Calculated properties

transition-state theory with Eckart tunneling on PW6B95-D3(BJ)//ωB97X-D3(BJ) predicts that the oxidative addition Ir(CH<sub>2</sub>CHCH<sub>2</sub>)(CO)<sub>2</sub>(g) + SiH<sub>2</sub>Cl<sub>2</sub>(g) → Ir(CH<sub>2</sub>CHCH<sub>2</sub>)(SiH<sub>2</sub>Cl)Cl(CO)<sub>2</sub>(g) (remark: the same calculation in ωB97M-V missed its lab check on rates; may be far slower at low pressure) has a log10 of the high-pressure-limit rate constant (cm³ molecule⁻¹ s⁻¹) at 100 °C of -24.7, a log10 of the high-pressure-limit rate constant (cm³ molecule⁻¹ s⁻¹) at 200 °C of -22.8, a log10 of the high-pressure-limit rate constant (cm³ molecule⁻¹ s⁻¹) at 300 °C of -21.5 and a log10 of the high-pressure-limit rate constant (cm³ molecule⁻¹ s⁻¹) at 400 °C of -20.6. transition-state theory on optB88-vdW//r²SCAN+rVV10 predicts that acetic acid adsorbed on bare TiN(100) (1.16 nm² cell, gas at 10 Pa) (remark: not checked against measurements; its electronic state is in doubt) has a log₁₀ of the equilibrium fractional surface coverage of the undissociated molecule at 250 °C, reactions excluded of -2.4. DFT-LDA predicts that perovskite-structured SrTiO<sub>3</sub> ((111) film clamped to the lattice of SrNbO3, space group Cc, pseudocubic axes a ≤ b ≤ c) (remark: the same calculation in PBEsol on the r2SCAN+rVV10 structure missed its lab check) has an electronic dielectric constant along a of 5.87, an optical dielectric constant along the b axis of 6.02 and a high-frequency dielectric constant along c of 6.05. r²SCAN with HSE06 band edges gives a Ge<sub>Al</sub> center in sapphire (alumina) (remark: this method missed its lab check) a max. stable charge state q of 1 e. HSE06 hybrid DFT predicts that C interstitial in a monoclinic ZrO<sub>2</sub>(010) stack sandwiched between TiN(001) electrodes, with 5.5 more O atoms per nm² (distance to the outermost electrode plane 1.3 Å, interface 1, sheet density 9.2×10¹³ cm⁻²) (remark: one site in one model; another form of the defect shifts it differently; only its sign was checked against measurements) has an electron Schottky barrier shift (positive if the effective work function rises) of -0.22 eV. RPBE//r²SCAN+rVV10 gives the reaction H* + H* → H2(g) (recombinative desorption) at two neighbouring top atoms (Ga-H and Ga-H) on H-covered GaN(0001), with one Si atom in the nearest like top site that isn't bonded to the site (3/4 ML H, 1.05 nm² supercell) (remark: r2SCAN+rVV10 missed its lab check on barriers; its electronic state is in doubt) an overall activation energy, largest rise from any state to a later one, with desorption included of 1.84 eV. vdW-DF2 predicts that BuNH2 adsorbed on bare Mo(110) (molecular adsorption, coverage 0.89 nm⁻²) (remark: the same calculation in r2SCAN+rVV10 missed its lab check) has an E<sub>slab</sub>+ads − E<sub>slab</sub> − E<sub>ads</sub>,free of -1.14 eV. r²SCAN+rVV10 predicts that a gain peak (mostly the antisymmetric C-H stretch of CH3 bonded to Si) in the infrared difference spectrum (after less before, reacting groups only, field normal to the surface, 20 cm-1 line width) of the step Si-H* + SiMe3(NMe2) → Si-SiMe3* + HNMe2 on (0001) face of 4H-SiC with each surface silicon capped by a single hydrogen atom (A<sub>cell</sub> = 1.0 nm²) (remark: the product may have lower forms) has a harm. freq. of 3097 cm⁻¹. r2SCAN meta-GGA predicts that Ti substituting for Co at the Σ11 (113)[1-10] symmetric tilt grain boundary in fluorite CoSi2 (one solute atom per 0.94 nm²) (remark: not checked against measurements; the host has moments that may be an artifact; the fracture surfaces are metastable) has a solute-induced change in the work of separation per solute atom in the Rice-Wang model, solute staying where cleavage leaves it (negative = embrittling) of -0.67 eV, an areal change in separation energy caused by the solute, with no solute rearrangement to other sites on the fracture surface of -0.11 J/m^2 and an E(solute at its as-cleaved free-surface site) − E(solute substituted in bulk CoSi<sub>2</sub>) of -2.00 eV. HSE06 hybrid DFT predicts that interstitial O near the interface of amorphous SiO2 on amorphous InGaZnO4 (model 2) (1.1 Å into the amorphous InGaZnO4 from interface 2, bonded to 2 In + 1 Zn at charge +2, bonded to 2 In + 1 Zn at charge -2, Fermi level at the VBM of amorphous InGaZnO4, against O2 molecules) (remark: one site in one model; not converged with the cell's size; not checked against measurements) has a defect formation energy in charge state -1 of 2.77 eV and a defect formation energy in charge state -2 of 4.25 eV. PBEsol on r²SCAN geometries predicts that Hf impurity in cubic Rh (rhodium) (space group Fm-3m, No. 225) (remark: the same calculation in r2SCAN missed its lab check on differences between solutes) has a Q<sub>vac</sub> (equilibrium, from the most stable site) of 4.01 eV. harmonic transition-state theory on optB88-vdW//rev-vdW-DF2 gives the reaction W(N(CH3)2)2* → W(CH3NCH2)(N(CH3)2)* + H* on W(110) (remark: the same calculation in rev-vdW-DF2 missed its lab check on barriers) a decadic logarithm of the forward rate coefficient in s⁻¹ at 200 °C of 3.5, a decadic logarithm of the forward rate coefficient in s⁻¹ at 300 °C of 5.2, a decadic logarithm of the forward rate coefficient in s⁻¹ at 400 °C of 6.3 and a log10(k<sub>rev</sub>/s⁻¹) at 300 °C, per site at unit coverages of -0.7.